DFT results

[LDA on r²SCAN+rVV10 geometries] the 180° domain wall on (100) in polar orthorhombic (Pca21) ZrO2, with the tetragonal pattern kept and the polar layers in register (remark: not checked against measurements): domain wall energy per unit area = 210.1 mJ/m², coherent wall-motion barrier per step with O passing through the cation plane = 798.2 mJ/m²
[DFT (PBEsol)] the 180° domain wall on (100) in polar orthorhombic (Pca21) HfO2, with the tetragonal pattern reversed and the polar layers in register, strained across the polar axis by 0% along a and +1.5% along b (remark: not checked against measurements): domain wall energy per unit area = 291.5 mJ/m², coherent wall-motion barrier per step with O passing through the cation plane = 24.0 mJ/m², change in polarisation across the wall, with O crossing the cation plane = 136.3 μC cm⁻²